Computed values

a-InGaZnO (In:Ga:Zn = 1:1:4), O atom (neighbours Ga at 1.81 Å (which has 4 O), Zn at 1.92 Å (4 O), Zn at 1.95 Å (4 O)), pristine, quenched model 4, 1 eV broadening, energies calibrated against the measured ZnO peak
functional: r²SCAN with a full core hole
remark: not checked against measurements; a learned potential made the glass
O K-edge absorption cross section at the 1st of 3 peaks: 1.17 Mb
O K-edge XAS peak cross-section (peak 2 of 3): 0.57 Mb
O K-edge NEXAFS cross section at the 3rd of 3 maxima: 0.40 Mb

WSi2 in I4/mmm, Nb on W's site at the stacking fault on (110), with a shift of 1/4[1-11]
functional: r2SCAN
net atomic charge of Nb from Bader analysis, site nearest the fault plane: 0.76 e
nearest-neighbour distance of Nb at the site closest to the fault plane: 2.595 Å
Bader charge of Nb far from the fault: 0.76 e
Nb nearest-neighbour distance far from the fault plane: 2.616 Å
defect relaxation volume away from the fault, in the bulk-like region: 3.1 Å3

zinc-blende AlP in F4̄3m, no. 216, P vacancy, charge state +3, free-carrier scattering neglected, defect concentration 1 × 10²⁰ cm⁻³
functional: HSE06 (partly with r²SCAN force constants) + T-matrix and Boltzmann transport
remark: the same calculation in r2SCAN missed its lab check on dopants that give free carriers; the defect's scattering is probably a little low; a lower structure may have been missed; this charge state may not be the stable one
relative decrease in lattice thermal conductivity κL at 300 K: 66 %
300 K thermal resistivity rise due to defects: 18 m K/kW

tetragonal (P42/nmc) HfO2 with Te on 3.12% of the cation sites, stress-free, one quasi-random Hf31TeO64 cell
functional: PBEsol
remark: the same calculation in r2SCAN+rVV10 missed its lab check; the tetragonal cell is distorted, and is tetragonal only on average; the cell is held, and may deform if free; linear only in small fields; functionals disagree widely
⟨ε^S⟩, static relative permittivity: 34.7
smallest principal component of the clamped static dielectric tensor: 22.7
middle eigenvalue of the static dielectric tensor at fixed strain: 33.5
maximum principal value of the clamped static dielectric tensor (constant strain): 48.0

hydrogenated amorphous silicon carbide (SiC:H) with 42% H (modelled as Si40C44H60), one HF molecule, at one cell's bottleneck, centred 1.68 Å from the nearest atom of the undisturbed glass, closest contact H to H 1.30 Å, at the transition state
functional: r²SCAN+rVV10
remark: the glass is a bond-switching model
atoms-in-molecules (AIM) net molecular charge: -0.08 e
internuclear distance of the molecule's bond: 0.957 Å
max. atomic displ. (host atoms): 0.53 Å
glass-network distortion energy ΔE_dist: 0.27 eV

gas-phase dissociation Se(SiMe3)F⁻ (rearranged) → Se(SiMe3) + F⁻
functional: ωB97M-V//ωB97X-D3(BJ)
remark: not checked against measurements
dissociation energy at 0 K: 2.01 eV

ligand-exchange pathway from SiH₂I₂ + SiH₂Cl₂ to SiHClI₂ + SiH₃Cl in the gas phase
functional: transition-state theory with Eckart tunneling on PW6B95-D3(BJ)//ωB97X-D3(BJ)
remark: not checked against measurements
log10 k_HPL at 100 °C (k in cm³/molecule/s): -36.9
log10 k_HPL at 200 °C (k in cm³/molecule/s): -32.2
log10 k_HPL at 300 °C (k in cm³/molecule/s): -29.2
log10 k_HPL at 400 °C (k in cm³/molecule/s): -27.0

gaseous RuCl(CO)4, name: tetracarbonylchlororuthenium
functional: ωB97M-V without VV10//ωB97X-D3(BJ)
remark: not checked against measurements
mean static electronic polarisability: 16.5 Å3